Q: What does DFT-PBEsol give for NiIn3 (space group Immm)?
A: The a is 2.984 Å, the b-axis length is 4.335 Å, the unit-cell parameter c is 12.69 Å, the density is 8.155 g/cm^3, the average distance from each atom to its closest neighbor is 2.688 Å and the d_min(Ni–any atom) is 2.632 Å.

Task: estimate the DFT-r2SCAN result for TiNbMo2 (space group Imm2) (+1.6% axial strain in the [100] direction).
Answer: a 3.239 Å, b-axis length 4.415 Å, unit-cell parameter c 9.185 Å, density 8.411 g/cm^3, average distance from each atom to its closest neighbor 2.715 Å and smallest first-neighbour distance of titanium 2.740 Å

Q: What does PBE+U give for Na4Co3O6 (space group Cm)?
A: The a is 11.37 Å, the b-axis length is 8.430 Å, the unit-cell parameter c is 8.339 Å and the ∠(a, c) of the conventional cell is 109.4 °.

Task: estimate the DFT-PBEsol result for ZrPt2NiGe4 (space group Pm) (+2% axial strain in the [010] direction).
Answer: a 5.732 Å, b-axis length 3.839 Å, unit-cell parameter c 6.021 Å, density 10.41 g/cm^3, average distance from each atom to its closest neighbor 2.480 Å and smallest first-neighbour distance of platinum 2.514 Å

Task: estimate the rVV10 result for VSnAs2Cl2 (space group P2/m).
Answer: a 5.617 Å, b-axis length 3.308 Å, unit-cell parameter c 7.816 Å, density 4.740 g/cm^3, average distance from each atom to its closest neighbor 2.484 Å and ∠(a, c) of the conventional cell 109.6 °

Task: estimate the PBE+U result for Gd5Cd2Sb6 (space group Pbam).
Answer: a 11.57 Å, b-axis length 14.92 Å and unit-cell parameter c 4.398 Å

Q: What does DFT-r2SCAN give for Ba2SrTi3O9 (space group Cmmm) (+1.2% axial strain in the [100] direction)?
A: The a is 5.686 Å, the b-axis length is 16.80 Å, the unit-cell parameter c is 3.955 Å, the density is 5.711 g/cm^3, the average distance from each atom to its closest neighbor is 2.145 Å and the smallest first-neighbour distance of barium is 2.805 Å.

Q: What does DFT-PBEsol give for In2GaP3 (space group Imm2) (-1.6% uniaxial strain along [010])?
A: The a is 4.044 Å, the b-axis length is 11.95 Å, the unit-cell parameter c is 5.790 Å, the density is 4.655 g/cm^3, the average distance from each atom to its closest neighbor is 2.414 Å and the smallest first-neighbour distance of indium is 2.527 Å.

Task: estimate the DFT (LDA) result for HfWO4 (space group P21/c) (+0.5% uniaxial strain along [010]).
Answer: a 5.645 Å, b-axis length 4.830 Å, unit-cell parameter c 5.682 Å, density 10.19 g/cm^3, average distance from each atom to its closest neighbor 1.997 Å and smallest first-neighbour distance of hafnium 2.035 Å

Task: estimate the DFT-PBEsol result for In2Ga3AlAs6 (space group Cm) (+0.5% biaxial strain in the (001) plane).
Answer: a 15.31 Å, b-axis length 4.112 Å, unit-cell parameter c 9.749 Å, density 5.152 g/cm^3, average distance from each atom to its closest neighbor 2.484 Å and smallest first-neighbour distance of indium 2.581 Å

Task: estimate the PBE+D3(BJ) result for NbSSe (space group R3m) ((0001) in-plane biaxial strain of -1.6%).
Answer: a 3.306 Å, unit-cell parameter c 18.19 Å, density 5.902 g/cm^3, average distance from each atom to its closest neighbor 2.494 Å, smallest first-neighbour distance of sulfur 2.445 Å and distance from S to its farthest first-shell neighbor 2.445 Å

Q: What does DFT-PBEsol give for InGa2N3 (space group P3m1) ((0001) in-plane biaxial strain of +1%)?
A: The a is 3.325 Å, the unit-cell parameter c is 16.12 Å, the density is 6.377 g/cm^3, the average distance from each atom to its closest neighbor is 1.976 Å, the smallest first-neighbour distance of gallium is 1.928 Å and the distance from Ga to its farthest first-shell neighbor is 2.009 Å.

Task: estimate the PBE+D3(BJ) result for CuInBr4 (space group C2/m) (at 1.5 GPa).
Answer: a 12.18 Å, b-axis length 3.843 Å, unit-cell parameter c 6.572 Å, density 5.472 g/cm^3, average distance from each atom to its closest neighbor 2.644 Å and smallest first-neighbour distance of indium 2.634 Å

Q: What does DFT-PBEsol give for BaSrFeBiO6 (space group F-43m) (external pressure of 8 GPa) (remark: not the ground state)?
A: The a is 8.032 Å, the density is 7.509 g/cm^3, the average distance from each atom to its closest neighbor is 2.077 Å, the smallest first-neighbour distance of strontium is 2.844 Å, the distance from Sr to its farthest first-shell neighbor is 2.844 Å and the relative volume change is -5.303 %.

Q: What does DFT-PBEsol give for Fe2GeS4 (space group Fd-3m)?
A: The a is 9.621 Å, the density is 4.662 g/cm^3, the average distance from each atom to its closest neighbor is 2.265 Å, the smallest first-neighbour distance of sulfur is 2.245 Å and the distance from S to its farthest first-shell neighbor is 2.383 Å.

Task: estimate the DFT-PBE result for InGaAlP3 (space group P3m1).
Answer: a 3.998 Å, unit-cell parameter c 9.810 Å, density 3.722 g/cm^3, average distance from each atom to its closest neighbor 2.407 Å, smallest first-neighbour distance of phosphorus 2.374 Å and distance from P to its farthest first-shell neighbor 2.577 Å